Computed values

According to ωB97M-V//ωB97X-D3(BJ), the gas-phase dissociation SeH(NEt2)⁻ (in loosely held pieces) → SeH + NEt2⁻ (remark: not checked against measurements) has a dissociation energy at 0 K of 1.82 eV.
According to ωB97X-D3(BJ), ReF₆ + TiCl₄ → ReClF₅ + TiCl₃F (gas-phase ligand exchange) has a Re-F distance (reacting bond in the first reactant) of 1.82 Å, a Re-F Mayer bond order (reacting bond in the first reactant) of 1.07, a Hirshfeld charge on the Re in the first reactant of 0.92 e, a Ti-Cl distance (reacting bond in the second reactant) of 2.16 Å, a Ti-Cl Mayer bond order (reacting bond in the second reactant) of 1.20 and a Hirshfeld charge on the Ti in the second reactant of 0.42 e.
According to ωB97M-V/SMD//B3LYP-D4, the second transition state in the aqueous oxidation of the Si-Si bond of Si(NH2)3-SiH3 (a cluster model of silicon-rich nitride) by H2O2 (3 further explicit waters, etchant at 1 mol/L, multistep oxidation; at this point: Si-O forms, Si-Si breaks and O-O breaks) has a Si-Si Wiberg bond order (bond to the leaving group) of 0.62, an intrinsic atomic orbital charge on the central Si of 1.50 e and an intrinsic atomic orbital charge on the leaving Si of 0.35 e.
According to harmonic transition-state theory on r2SCAN+rVV10//rev-vdW-DF2, the reaction CCHCHCHC* → CHCHCHC* + C* on Rh(100) (remark: the same calculation in rev-vdW-DF2 missed its lab check on barriers) has a log10 of the forward rate constant in s⁻¹ (200 °C) of -1.1, a log10 of the forward rate constant in s⁻¹ (300 °C) of 1.4, a log10 of the forward rate constant in s⁻¹ (400 °C) of 3.2 and a log10 of the backward rate constant in s⁻¹ (300 °C, per site at unit coverages) of -2.6.
At the HSE06 on r2SCAN geometries level, an O atom (bonded to 3 In and 1 Zn; 3.22 Å from the defect) at an O vacancy holding one H (charge +1; as H on metal; the missing O was bonded to 1 In, 1 Ga and 1 Zn; nearest metals Ga at 1.9 Å, Zn at 1.9 Å, In at 2.2 Å, Ga at 3.5 Å and Ga at 3.5 Å) in amorphous phase of InGaZnO₄ (3 K/ps quench) (remark: such values missed their lab check; a learned potential made the glass) shows a quadrupole coupling C_Q of ¹⁷O of 2.89 MHz.
According to HSE06, Li on Ga's site next to Sn on Ga's site in beta-Ga2O3 [C2/m] (in its lowest form at each charge) (remark: not checked against measurements) has a relaxation volume (charge 0) of 8.7 Å³.
According to HSE06 on r2SCAN geometries, an O atom (bonded to 1 In and 2 Ga at 1.81 to 2.27 Å) in amorphous In-Ga-O with In:Ga = 1:1 (pristine, quenched model 7) (remark: such values missed their lab check; a learned potential made the glass) has a quadrupole coupling C_Q of ¹⁷O of 4.06 MHz.
According to TASK, an O dangling bond (backed by one Si) with added F near the interface of SiO2 on Si(001) (4.0 angstroms inside the SiO₂ (amorphous) from interface 1) (remark: one site in one model; a lower structure may be missing; the passivant doesn't stay bonded at the defect; the defect moves or rebonds away from this site; the same calculation in HSE06 missed its lab check) has a transition level above valence band of Si (-1/-2) of 0.39 eV.
According to RPBE//rev-vdW-DF2, the reaction Ni(acac)2* → Ni(acac)* + acac* on Al/Ni-terminated NiAl(110) precovered with 1.2 acac per nm² (1.64 nm² cell, acac: acetylacetonate) (remark: the barrier may be far too high, as the path may not begin at the reactant's lowest pose; the path may rise further; only an estimate, as no saddle converged; the top lies below the separated reactants or products) has an energy of the transition state relative to the gas-phase reactant of 0.84 eV.
At the ωB97X-D3(BJ) level, gaseous VCl3(NHtBu) (name: (tert-butylamido)trichlorovanadium) shows a highest Hirshfeld spin population on one Cl atom of 0.03 and a Hirshfeld spin population on the tert-butylamido ligand of -0.07.
According to r2SCAN, an In atom (bonded to 5 O; 3.64 Å from the defect) at interstitial H (charge -1; as H on metal; nearest metals Ga at 1.7 Å, In at 1.9 Å, Ga at 3.0 Å, In at 3.2 Å and In at 3.4 Å) in amorphous In-Ga-O with In:Ga = 2:1 (remark: not checked against measurements; a learned potential made the glass; the structure isn't a minimum in HSE06; usually not the lowest form at this charge; without the cell's charged background, about 0.2 eV higher per unit of positive charge; with the core hole its sign may differ) has an initial-state In 1s binding-energy shift (relative to its element's mean in the defect-free film) of -0.04 eV and an initial-state In 1s binding-energy shift (relative to the same atom without the defect) of -0.12 eV.
According to RPBE at r2SCAN's lattice, Al on Zr's site next to N on O's site in monoclinic ZrO2 [P21/c] (charge +2, at a 3-fold site of O, C1 symmetry) has a mean distance from N to 2 O neighbours (for the defect's N) of 1.450 Å and a mean distance from Al to 3 O neighbours (for the defect's Al) of 1.871 Å.
According to LAK ΔSCF on r2SCAN geometries, an O atom (bonded to 4 Hf at 2.09 to 2.21 Å; 2.6 Å from the defect's centre; 4.0 Å into the monoclinic HfO2(010) from the electrode's outer plane) at interstitial O (1.5 Å outside the electrode's outer plane) in a stack of monoclinic HfO2(010) between Mo(110) electrodes (remark: atoms' shifts narrowly missed their lab check; one small model of the interface; the oxide's binding energies are probably too high) has a core-level O 1s binding energy (from the Fermi level, calibrated to one measured line) of 531.55 eV.
At the PBEsol level, a single Pd atom adsorbed at a close-packed step of Nb(110) shows an energy at the step's foot relative to the terrace of -0.517 eV.
According to r2SCAN+rVV10 on r2SCAN geometries, the recoil ejection of Al from the surface of pristine Al(111) after an uptake of 3.6 O atoms nm⁻² (θ = 0° kick along the outward normal to Al, anchored by 6 Al-Al and 2 Al-O bonds, 0.61 Å below the highest atom, 0.83 nm² cell, 0 K) (remark: the same calculation in r2SCAN missed its lab check on differences between elements' cohesive energies) has a frozen-atom removal energy (to take neutral Al far away with every atom frozen) of 6.43 eV.
According to rev-vdW-DF2, an ordered monolayer of the silanetriol C6H3F5O3Si (O-H* + R-Si(OH)3 → O-Si(OH)2R* + H2O, R = pentafluorophenyl) on α-Al₂O₃(0001) hydroxylated to 15.3 bridge-bonded OH per nm² (remark: not checked against measurements; the silanes aren't cross-linked; a small difference, which magnifies errors) has a reaction energy per added molecule (on going from 2.56 to 3.41 per nm², negative if favourable) of 0.5 eV.
According to HSE06, Ge on Si's site near the interface of pseudomorphic Si0.5Ge0.5 on Si(001) (Si side of interface 1, 7.5 Å in, site bound to 4 Si) (remark: one site in one model; shallow levels aren't counted) has a stable charge across the gap of Si0.5Ge0.5 of 0.00 e.
At the rev-vdW-DF2 level, the band of the symmetric C-H stretch of CH2 bonded to C and Ir (one mode per cell) at the reacting site after the step Ru(EtCp)2 → C14H17Ru* + H* (Ru(EtCp)2 dissociates at a C-H bond of an ethyl's CH3) on Ir(111)-(2×2)-O (fcc hollow, 1/4 ML) (cell area 1.0 nm²) (remark: not checked against measurements; the product may have lower forms) shows an infrared intensity (per cell, field normal to the surface) of 0.1 km/mol.
According to optB86b-vdW on r2SCAN geometries, solute Ti atoms in divanadium nitride (V₂N) [No. 162] (rich limits from the elemental reference phases or the onset of spontaneous vacancy formation, neglecting secondary compound phases) (remark: the same calculation in r2SCAN missed its lab check; this route is in doubt) has an equilibrium activation energy of diffusion by V vacancies, from its most stable site (V-rich) of 5.41 eV and an equilibrium activation energy of diffusion by V vacancies, from its most stable site (N-rich) of 3.76 eV.
At the PBEsol + Landauer transport level, B at the Σ5 twist boundary on the (001) plane of bcc W (interstitial solute, 1.99×10¹⁴ atoms/cm²) (remark: the same calculation in r2SCAN missed its lab check on pure metals' clean boundaries; may not be converged) shows a specific resistance added to the clean boundary's of -0.020 fΩ m², a specific resistance of 1.87 fΩ m², a mean electron reflection probability of 64.4 % and a Landauer conductance per area of 0.3437 ×10¹⁵ S/m².
According to DD-PBE0 on HSE06 geometries, a substitutional Al impurity at the Y site paired with a substitutional Si impurity at the Y site in cubic yttrium oxide (charge 0, spin 1/2, on the Y site with 6 O at a mean 2.28 Å and the Y site with 6 O at a mean 2.28 Å, about C1 symmetry, nucleus: O with 4 Y at 2.22 to 2.30 Å, 4.18 Å from the atom with the most spin) (remark: this charge is never the stable one; the sign means little, as η is near 1) has a quadrupole coupling eQVzz/h of ¹⁷O of -0.77 MHz.
According to r2SCAN on HSE06 geometries, a substitutional Ge impurity at the Al site paired with a substitutional Mg impurity at the Al site in 2H-aluminum nitride (charge -1, spin 1/2, about C1 symmetry, nucleus: Al with 4 N at 1.86 to 1.91 Å, 3.15 Å from the atom with the most spin) (remark: this charge is never the stable one) has a quadrupole coupling eQVzz/h of ²⁷Al of 2.34 MHz and a net spin on the atom (in its Voronoi cell) of 0.009 electrons.
According to r2SCAN, an O atom (bonded to 4 Zn at 1.95 to 2.09 Å) in amorphous In-Ga-Zn oxide (In:Ga:Zn = 1:3:6) (defect-free, quenched sample 5) (remark: such values missed their lab check; a learned potential made the glass) has a quadrupole coupling C_Q of ¹⁷O of 1.77 MHz and a field-gradient asymmetry η of 0.63.
At the detailed balance with unit sticking on optB88-vdW//rev-vdW-DF2 level, CH₃C(CH₂)CH₃/D0_23-ZrAl₃(110) (Al-terminated) (remark: the same calculation in rev-vdW-DF2 missed its lab check on binding energies) shows a log10 of the desorption rate constant in s⁻¹ (200 °C) of 7.7, a log10 of the desorption rate constant in s⁻¹ (300 °C) of 9.4 and a log10 of the desorption rate constant in s⁻¹ (400 °C) of 10.6.
According to r2SCAN+rVV10, the band of the O-H stretch of hydrogen-bonded OH bonded to two Hf (the lower in wavenumber of 2 such; one mode per cell) at the reacting site after the step O-HfCl3* + H2O → O-HfCl2(OH)* + HCl (earlier: HfCl4 binds at O-H and loses Cl as HCl) on amorphous HfO₂ with a surface OH density of 6.7 nm⁻² (cell area 1.2 nm²) (remark: not checked against measurements; one small patch, and a learned potential made the glass; the product may have lower forms) has an infrared intensity (per cell, field normal to the surface) of 290 km/mol.
According to r2SCAN, a substitutional Pd impurity at the Zr site in ordered Hf₀.₅Zr₀.₅O₂ [No. 65] (remark: the spin is unsure) has a local moment on the Pd atom (charge -2, in its PAW sphere) of 1.40 μB and a local moment on the Pd atom (charge -3, in its PAW sphere) of 0.81 μB.
At the RPBE on r2SCAN geometries level, Pd diffusion by exchange with a vacancy in zirconium disilicide (ZrSi₂) [No. 63] (Zr-site substitution with a V_Zr partner, c < a < b setting) (remark: the same calculation in r2SCAN missed its lab check) shows an activation energy of diffusion at a fixed vacancy concentration of 3.38 eV.
According to HSE06 on r2SCAN+rVV10 geometries, tetragonal Hf₀.₅Zr₀.₅O₂:Ge,Ce (P42/nmc, 6.25% Ge and 6.25% Ce relative to all cations) (fully relaxed, single Hf₁₄Zr₁₄Ge₂Ce₂O₆₄ SQS) (remark: the same calculation in r2SCAN+rVV10 missed its lab check) has an energy relative to the polar Pca21 phase of -31.6 meV per formula unit.
At the HSE06 ΔSCF level, an O atom (bonded to 1 Al at 1.77 Å and 2 In at 2.02 to 2.15 Å; 3.1 Å from the defect's centre; 2.0 Å into the amorphous InGaZnO4 from the interface) at an O vacancy with added S (charge 0; 1.6 Å into the amorphous InGaZnO4 from the interface) in a stack of amorphous Al2O3 on amorphous InGaZnO4 (remark: atoms' shifts narrowly missed their lab check; one small model of the interface) shows a core-level O 1s binding-energy shift (relative to the mean line inside the amorphous InGaZnO4 without the defect) of -0.79 eV.
According to HSE06//r2SCAN+rVV10, the reaction OH(surface) + 1/2 F2(g) → F(surface) + 1/2 O2(g) + 1/2 H2(g) on hydroxylated MgO(111) surface (13.1 bridging OH per nm²) after substitution of 1.1 OH per nm² with F (0.92 nm² surface cell) (remark: not checked against measurements) has a mean reaction energy (from zero up to this coverage) of -1.26 eV.
At the HSE06 on r2SCAN geometries level, a Ga atom (bonded to 5 O; 2.49 Å from the defect) at interstitial H (charge -1; as a hydroxyl; nearest metals Ga at 2.5 Å, In at 2.7 Å, In at 2.9 Å, In at 2.9 Å and In at 3.0 Å) in amorphous InGaZnO_x (In/Ga/Zn molar ratio 3/2/1) (remark: such values missed their lab check; a learned potential made the glass; it may ionize in a larger cell; metals trap two of the electrons, and in HSE06 such forms are almost never as stable as charge +1; includes a lasting rearrangement of the glass) shows a quadrupole coupling C_Q of ⁷¹Ga of -13.5 MHz.
According to LAK on r2SCAN geometries, an O atom (bonded to 2 In and 2 Ga; to 2 In and 1 Ga without the defect; 3.60 Å from the defect) at interstitial H (charge -1; as a hydroxyl; nearest metals In at 2.7 Å, In at 2.9 Å, Ga at 3.1 Å, Ga at 3.2 Å and In at 3.2 Å) in amorphous InGaZnO_x (In/Ga/Zn molar ratio 1/2/1) (remark: such values missed their lab check; a learned potential made the glass; metals trap two of the electrons, and in HSE06 such forms are almost never as stable as charge +1; includes a lasting rearrangement of the glass; the sign means little, as η is near 1) has a quadrupole coupling C_Q of ¹⁷O of -2.90 MHz.